DFT results

We ran r²SCAN+SOC on n-type conduction in Cu2ScInO4 (space group P-3m1, No. 164) (remark: The undoped crystal's own electrons and holes change the coefficient by 10 μV/K or more up to 10¹⁸ per cm³ at 900 K, and the second set's often at heavier doping and lower temperature too. Those values hang on the gap, and on giving electrons and holes the same relaxation time. r2SCAN usually makes a gap too narrow. HSE06 gives these bands a gap of 2.10 eV) and found that its thermopower at room temperature for a doping level of 1e+18 cm⁻³ is -418 μV K⁻¹, its thermopower at room temperature for a doping level of 1e+19 cm⁻³ is -226 μV K⁻¹ and its thermopower at room temperature for a doping level of 1e+20 cm⁻³ is -80 μV K⁻¹.
We ran HSE06+SOC on positive charge carriers (holes) in CdZnTeSe (space group R3m, No. 160) and found that its thermopower at room temperature for a doping level of 1e+18 cm⁻³ is 375 μV K⁻¹, its thermopower at room temperature for a doping level of 1e+19 cm⁻³ is 193 μV K⁻¹, its thermopower at room temperature for a doping level of 1e+20 cm⁻³ is 84 μV K⁻¹ and its thermopower at room temperature for a doping level of 1e+21 cm⁻³ is 28 μV K⁻¹.
We ran HSE06+SOC on n-type conduction in CaAl2Sb2O7 (space group R32, No. 155) and found that its thermopower at room temperature for a doping level of 1e+18 cm⁻³ is -608 μV K⁻¹, its thermopower at room temperature for a doping level of 1e+19 cm⁻³ is -409 μV K⁻¹, its thermopower at room temperature for a doping level of 1e+20 cm⁻³ is -211 μV K⁻¹ and its thermopower at room temperature for a doping level of 1e+21 cm⁻³ is -44 μV K⁻¹.
When n-type conduction in KErO2 (space group R-3m, No. 166) is calculated with hybrid DFT (HSE06), the thermopower at room temperature for a doping level of 1e+18 cm⁻³ is -548 μV K⁻¹, the thermopower at room temperature for a doping level of 1e+19 cm⁻³ is -352 μV K⁻¹, the thermopower at room temperature for a doping level of 1e+20 cm⁻³ is -169 μV K⁻¹ and the thermopower at room temperature for a doping level of 1e+21 cm⁻³ is -48 μV K⁻¹.
We ran r²SCAN+SOC on n-type conduction in AgRhSe2 (space group R-3m, No. 166) (remark: The undoped crystal's own electrons and holes change the coefficient by 10 μV/K or more up to 10¹⁹ per cm³ at 600 K and up to 10²⁰ at 900 K, and the second set's often at heavier doping and lower temperature too. Those values hang on the gap, and on giving electrons and holes the same relaxation time. r2SCAN usually makes a gap too narrow. HSE06 gives these bands a gap of 0.70 eV) and found that its thermopower at room temperature for a doping level of 1e+18 cm⁻³ is -470 μV K⁻¹, its thermopower at room temperature for a doping level of 1e+19 cm⁻³ is -278 μV K⁻¹, its thermopower at room temperature for a doping level of 1e+20 cm⁻³ is -111 μV K⁻¹ and its thermopower at room temperature for a doping level of 1e+21 cm⁻³ is -31 μV K⁻¹.
We ran r²SCAN+SOC on holes in Cu2BeSiTe4 (space group I-42m) (remark: The undoped crystal's own electrons and holes change the coefficient by 10 μV/K or more up to 10¹⁸ per cm³ at 300 K, up to 10¹⁹ at 600 K and up to 10²⁰ at 900 K, and the second set's often at heavier doping and lower temperature too. Those values, of which some even have their sign reversed, hang on the gap, and on giving electrons and holes the same relaxation time. r2SCAN usually makes a gap too narrow. HSE06 gives these bands a gap of 0.64 eV) and found that its thermopower at room temperature for a doping level of 1e+18 cm⁻³ is 288 μV K⁻¹, its thermopower at room temperature for a doping level of 1e+19 cm⁻³ is 177 μV K⁻¹, its thermopower at room temperature for a doping level of 1e+20 cm⁻³ is 93 μV K⁻¹ and its thermopower at room temperature for a doping level of 1e+21 cm⁻³ is 34 μV K⁻¹.
When n-type conduction in BaCa6O(PO4)4 (space group R-3m, No. 166) is calculated with r²SCAN+SOC, the thermopower at room temperature for a doping level of 1e+18 cm⁻³ is -433 μV K⁻¹, the thermopower at room temperature for a doping level of 1e+19 cm⁻³ is -240 μV K⁻¹, the thermopower at room temperature for a doping level of 1e+20 cm⁻³ is -84 μV K⁻¹ and the thermopower at room temperature for a doping level of 1e+21 cm⁻³ is -16 μV K⁻¹.
When n-type conduction in Ag2HgSiSe2S2 (space group C2, No. 5) is calculated with HSE06+SOC, the thermopower at room temperature for a doping level of 1e+18 cm⁻³ is -277 μV K⁻¹, the thermopower at room temperature for a doping level of 1e+19 cm⁻³ is -111 μV K⁻¹ and the thermopower at room temperature for a doping level of 1e+20 cm⁻³ is -31 μV K⁻¹.
When holes in tetragonal LaVO4 (space group I41/amd) is calculated with HSE06+SOC, the thermopower at room temperature for a doping level of 1e+18 cm⁻³ is 747 μV K⁻¹, the thermopower at room temperature for a doping level of 1e+19 cm⁻³ is 549 μV K⁻¹, the thermopower at room temperature for a doping level of 1e+20 cm⁻³ is 352 μV K⁻¹ and the thermopower at room temperature for a doping level of 1e+21 cm⁻³ is 162 μV K⁻¹.
We ran r²SCAN+SOC on positive charge carriers (holes) in C15 Laves phase BaPd2 (space group Fd-3m, No. 227) (remark: The undoped crystal's own electrons and holes change the coefficient by 10 μV/K or more up to 10²⁰ per cm³ at 300 K, up to 10²⁰ at 600 K and up to 10²¹ at 900 K, and the second set's often at heavier doping and lower temperature too. Those values, of which some even have their sign reversed, hang on the overlap, and on giving electrons and holes the same relaxation time. HSE06 gives these bands no gap) and found that its thermopower at room temperature for a doping level of 1e+18 cm⁻³ is -28 μV K⁻¹, its thermopower at room temperature for a doping level of 1e+19 cm⁻³ is -28 μV K⁻¹, its thermopower at room temperature for a doping level of 1e+20 cm⁻³ is -26 μV K⁻¹ and its thermopower at room temperature for a doping level of 1e+21 cm⁻³ is 7 μV K⁻¹.
When n-type conduction in BaPtS2 (space group Cmcm, No. 63) is calculated with HSE06+SOC, the thermopower at room temperature for a doping level of 1e+18 cm⁻³ is -431 μV K⁻¹, the thermopower at room temperature for a doping level of 1e+19 cm⁻³ is -240 μV K⁻¹, the thermopower at room temperature for a doping level of 1e+20 cm⁻³ is -112 μV K⁻¹ and the thermopower at room temperature for a doping level of 1e+21 cm⁻³ is -70 μV K⁻¹.
We ran hybrid DFT (HSE06) on n-type conduction in HoHO (space group F-43m, No. 216) and found that its thermopower at room temperature for a doping level of 1e+18 cm⁻³ is -592 μV K⁻¹, its thermopower at room temperature for a doping level of 1e+19 cm⁻³ is -395 μV K⁻¹, its thermopower at room temperature for a doping level of 1e+20 cm⁻³ is -205 μV K⁻¹ and its thermopower at room temperature for a doping level of 1e+21 cm⁻³ is -65 μV K⁻¹.
We ran r²SCAN+SOC on n-type conduction in TiRuGe (space group Ima2, No. 46) (remark: The undoped crystal's own electrons and holes change the coefficient by 10 μV/K or more up to 10²¹ per cm³ at 300 K, up to 10²¹ at 600 K and up to 10²¹ at 900 K, and the second set's often at heavier doping and lower temperature too. Those values, of which some even have their sign reversed, hang on the overlap, and on giving electrons and holes the same relaxation time. HSE06 gives these bands no gap) and found that its thermopower at room temperature for a doping level of 1e+18 cm⁻³ is 1 μV K⁻¹, its thermopower at room temperature for a doping level of 1e+19 cm⁻³ is 1 μV K⁻¹, its thermopower at room temperature for a doping level of 1e+20 cm⁻³ is 1 μV K⁻¹ and its thermopower at room temperature for a doping level of 1e+21 cm⁻³ is -1 μV K⁻¹.
We ran HSE06+SOC on electrons in Rb2SrCr2O8 (space group R-3m) and found that its thermopower at room temperature for a doping level of 1e+18 cm⁻³ is -720 μV K⁻¹, its thermopower at room temperature for a doping level of 1e+19 cm⁻³ is -522 μV K⁻¹, its thermopower at room temperature for a doping level of 1e+20 cm⁻³ is -325 μV K⁻¹ and its thermopower at room temperature for a doping level of 1e+21 cm⁻³ is -138 μV K⁻¹.
We ran r²SCAN+SOC on positive charge carriers (holes) in GaAl4P5 (space group Imm2, No. 44) and found that its thermopower at room temperature for a doping level of 1e+18 cm⁻³ is 580 μV K⁻¹, its thermopower at room temperature for a doping level of 1e+19 cm⁻³ is 384 μV K⁻¹, its thermopower at room temperature for a doping level of 1e+20 cm⁻³ is 197 μV K⁻¹ and its thermopower at room temperature for a doping level of 1e+21 cm⁻³ is 56 μV K⁻¹.
We ran HSE06+SOC on n-type conduction in CsHgBr3 (space group P3_121, No. 152) and found that its thermopower at room temperature for a doping level of 1e+18 cm⁻³ is -392 μV K⁻¹, its thermopower at room temperature for a doping level of 1e+19 cm⁻³ is -202 μV K⁻¹ and its thermopower at room temperature for a doping level of 1e+20 cm⁻³ is -62 μV K⁻¹.
When positive charge carriers (holes) in Li2CrO4 (space group R-3, No. 148) is calculated with HSE06+SOC (remark: The holes are so heavy that they may hop rather than move in bands, which the calculation assumes), the thermopower at room temperature for a doping level of 1e+18 cm⁻³ is 756 μV K⁻¹, the thermopower at room temperature for a doping level of 1e+19 cm⁻³ is 558 μV K⁻¹, the thermopower at room temperature for a doping level of 1e+20 cm⁻³ is 360 μV K⁻¹ and the thermopower at room temperature for a doping level of 1e+21 cm⁻³ is 171 μV K⁻¹.
When n-type conduction in LuMoO4Cl (space group P-1, No. 2) is calculated with r²SCAN+SOC, the thermopower at room temperature for a doping level of 1e+18 cm⁻³ is -576 μV K⁻¹, the thermopower at room temperature for a doping level of 1e+19 cm⁻³ is -379 μV K⁻¹, the thermopower at room temperature for a doping level of 1e+20 cm⁻³ is -191 μV K⁻¹ and the thermopower at room temperature for a doping level of 1e+21 cm⁻³ is -58 μV K⁻¹.
When positive charge carriers (holes) in BaGaSbO5 (space group C2/c, No. 15) is calculated with HSE06+SOC, the thermopower at room temperature for a doping level of 1e+18 cm⁻³ is 710 μV K⁻¹, the thermopower at room temperature for a doping level of 1e+19 cm⁻³ is 512 μV K⁻¹, the thermopower at room temperature for a doping level of 1e+20 cm⁻³ is 315 μV K⁻¹ and the thermopower at room temperature for a doping level of 1e+21 cm⁻³ is 126 μV K⁻¹.
When n-type conduction in BaMgBiF (space group P4/nmm, No. 129) is calculated with HSE06+SOC, the thermopower at room temperature for a doping level of 1e+18 cm⁻³ is -378 μV K⁻¹, the thermopower at room temperature for a doping level of 1e+19 cm⁻³ is -189 μV K⁻¹, the thermopower at room temperature for a doping level of 1e+20 cm⁻³ is -60 μV K⁻¹ and the thermopower at room temperature for a doping level of 1e+21 cm⁻³ is -35 μV K⁻¹.
When n-type conduction in C2H4AgN5O5 (space group Cc, No. 9) is calculated with r²SCAN+SOC (remark: The electrons are so heavy that they may hop rather than move in bands, which the calculation assumes), the thermopower at room temperature for a doping level of 1e+18 cm⁻³ is -777 μV K⁻¹, the thermopower at room temperature for a doping level of 1e+19 cm⁻³ is -579 μV K⁻¹, the thermopower at room temperature for a doping level of 1e+20 cm⁻³ is -380 μV K⁻¹ and the thermopower at room temperature for a doping level of 1e+21 cm⁻³ is -180 μV K⁻¹.
When electrons in CsH2AsO4 (space group Fdd2) is calculated with r²SCAN+SOC, the thermopower at room temperature for a doping level of 1e+18 cm⁻³ is -407 μV K⁻¹, the thermopower at room temperature for a doping level of 1e+19 cm⁻³ is -216 μV K⁻¹ and the thermopower at room temperature for a doping level of 1e+20 cm⁻³ is -70 μV K⁻¹.
When positive charge carriers (holes) in AuPO4 (space group C2/c, No. 15) is calculated with r²SCAN+SOC, the thermopower at room temperature for a doping level of 1e+18 cm⁻³ is 761 μV K⁻¹, the thermopower at room temperature for a doping level of 1e+19 cm⁻³ is 563 μV K⁻¹, the thermopower at room temperature for a doping level of 1e+20 cm⁻³ is 366 μV K⁻¹ and the thermopower at room temperature for a doping level of 1e+21 cm⁻³ is 176 μV K⁻¹.
When positive charge carriers (holes) in TlBSe3 (space group Cc, No. 9) is calculated with r²SCAN+SOC (remark: The undoped crystal's own electrons and holes change the coefficient by 10 μV/K or more up to 10¹⁸ per cm³ at 900 K, and the second set's often at heavier doping and lower temperature too. Those values hang on the gap, and on giving electrons and holes the same relaxation time. r2SCAN usually makes a gap too narrow. HSE06 gives these bands a gap of 1.56 eV), the thermopower at room temperature for a doping level of 1e+18 cm⁻³ is 537 μV K⁻¹, the thermopower at room temperature for a doping level of 1e+19 cm⁻³ is 340 μV K⁻¹, the thermopower at room temperature for a doping level of 1e+20 cm⁻³ is 155 μV K⁻¹ and the thermopower at room temperature for a doping level of 1e+21 cm⁻³ is 40 μV K⁻¹.